We ran HSEsol on a substitutional Zr impurity at the Mg site in hexagonal B2Mg (12.5% Zr) and found that its density of states within about 0.4 eV of the Fermi level is 0.155 states/eV per atom.

We ran HSE12s on a substitutional vanadium impurity at the Hf site in Hf2S (space group P63/mmc, no. 194) (1 in 16) and found that its density of states within about 0.4 eV of the Fermi level is 0.258 states/eV per atom, its spin polarisation near the Fermi level is 2.35 %, its net spin moment of the cell is 2.717 μB and its largest spin moment on one atom is 2.441 μB.

We ran HSE06 on Ba2Cl2NiO10Te4 (space group P-1, no. 2) and found that its lattice constant a is 5.564 Å, its lattice constant b is 7.809 Å and its lattice constant c is 8.989 Å.

When LuNiPb (space group P-62m) is calculated with SevenNet-l3i5 (machine-learned potential), the energy of formation is -0.4 eV/atom.